Simulation summary

## a single Pd adatom on diamond(111), with one H on each top C atom
r2SCAN+rVV10 results
distance to the nearest H atom (at the easiest hop's saddle): 1.93 Å
height above the clean surface's outermost atom (at the easiest hop's saddle): 1.45 Å
Bader charge (at the easiest hop's saddle): -0.05 e
magnitude of its Hirshfeld spin moment (at the easiest hop's saddle): 0.00 μB

## single Mg adatom on 4H-SiC(0001) with one H bonded to each top Si atom
r2SCAN+rVV10 results
distance to the nearest H atom (at its lowest site): 3.50 Å
height above the clean surface's outermost atom (at its lowest site): 3.04 Å
Bader charge (at its lowest site): 0.04 e
magnitude of its Hirshfeld spin moment (at its lowest site): 0.00 μB